Simulation summary

1. PbSi$_3$C$_4$ (space group P3m1), tantalum on the lead site (Ta$_{Pb}$), 1 in every 4 substituted: PET-MAD-S 1.6 (machine-learned potential) energy of substitution -4.68 eV
2. ScCu2GaO4 (space group P-3m1): DFT (LDA) computed bandgap 0.94 eV
3. zinc-blende boron phosphide, neutral vacancy on the phosphorus sublattice (V$_{P}$), 54-site supercell: DFT (r2SCAN) mean outward NN displacement Δr around the defect 0.155 Å, max. displacement of host atoms 0.155 Å
4. Zn$_2$MgTe$_3$ (space group P3m1), neutral oxygen interstitial defect (O$_{i}$), 24-site supercell: DFT-PBEsol max. displacement of host atoms 1.479 Å
5. Sc3Cd (space group P63/mmc), (0001) surface, 7.8 Å film: PET-OMat-S (machine-learned potential) E$_{surf}$ 1.10 J m-2
6. YTiSi (space group P4/nmm): DFT-PBE average DOS within approximately ±0.4 eV of the Fermi level 1.064 states/eV per atom
7. NbTaTe$_8$ (space group P422): DFT (r2SCAN) computed bandgap 0.00 eV
8. Ti$_3$HfO$_8$ (space group I-42m): DFT-PBE average volume per atom 10.4 A^3/atom
9. ilmenite-type sodium niobate(10-11) slab (space group R-3), slab thickness = 17.9 Å: DFT (r2SCAN) ionization potential (IP) 6.84 eV
10. SnCdI$_3$Br (space group Cm), nanosheet, 2-layer-thick film: PBE0@PBE computed E$_g$^dir 3.543 eV
11. InAg$_3$(10-10) slab (space group P-3m1), slab thickness = 5.2 Å: DFT (LDA) (remark: doubtful) average DOS within approximately ±0.2 eV of the Fermi level 0.341 states/eV per atom
12. HgCd$_2$S$_2$Te (space group P3m1): Stillinger-Weber (force field) lowest optical-branch frequency at the BZ center (negative for an imaginary mode) 52.50 cm⁻¹